We ran DFT (PBEsol) on Ni3Si (Pm-3m) (remark: doubtful) and found that its N(E) within ~0.2 eV of E_F is 0.456 states/eV per atom.